Within DFT-r2SCAN, CuBe2BS4 in I-42m is found to have a computed band gap of 2.59 eV.
chalcopyrite MgSnAs2 was studied in DFT-r2SCAN, where its computed band gap equals 0.98 eV.